Pd4CuIn [C2/m], (110) surface, 10.4 Å film
functional: HSE06
calculated VBM–CBM gap: 0.00 eV

ScY$_{5}$Sb$_{6}$ [C2/m, #12], neutral Sb interstitial, 36 atoms/cell
functional: HSE12s
density of states N(E) averaged over approximately E$_{F}$ ± 0.4 eV: 0.165 states/eV per atom

GaYN$_{2}$ [P3m1, #156], (11-20) surface plane, d$_{slab}$ = 5.3 Å
functional: HSEsol
ionisation energy: 4.36 eV

Ni$_{5}$Fe [P4/mmm, #123], (110) surface plane, d$_{slab}$ = 3.5 Å
functional: LDA
density of states N(E) averaged over approximately E$_{F}$ ± 0.2 eV: 1.456 states/eV per atom
electron spin polarization in an energy window around E$_{F}$: -74.16 %
largest on-site spin moment: 3.016 μ_B

CuI, sheet
functional: optPBE-vdW
calculated largest gap near E$_{F}$: 2.033 eV
calculated electronic gap between occupied and empty levels: 2.033 eV

MgTlF3 [Pm-3m], neutral Tl interstitial, 40-atom cell
functional: HSE06
remark: doubtful
total spin moment m$_{s}$ of the cell: 0.000 μ_B
largest on-site spin moment: 0.000 μ_B

W$_{4}$HfO$_{12}$ [I4/mmm, #139]
functional: rev-vdW-DF2
density of states N(E) averaged over approximately E$_{F}$ ± 0.4 eV: 0.290 states/eV per atom

InAuCa [Pnma, #62], (100) surface plane, d$_{slab}$ = 3.6 Å
functional: HSE12
remark: doubtful: it includes the strain energy of another functional's geometry
surface energy γ: 0.81 J/m2

AgAuSc [I4mm, #107], (110) surface plane, d$_{slab}$ = 12.4 Å
functional: PBEsol
surface energy γ: 1.28 J/m2

TaTiC [P3m1, #156], (11-20) surface plane, d$_{slab}$ = 7.6 Å
functional: r²SCAN
average nearest-neighbor distance ⟨d$_{NN}$⟩: 2.079 Å
extent of the slab's atomic coordinates along the surface normal: 6.020 Å
closest atom–atom distance: 2.023 Å

Chevrel-phase Mo$_{3}$S$_{4}$, F substitutional on S (4-fold site), 1 out of 16
functional: r²SCAN
substitution energy: -1.21 eV

tetragonal zircon BiVO4 [I41/amd], P substituting for Bi, 1 in 6
functional: r2SCAN+D3(BJ)-ATM
substitution energy: 0.95 eV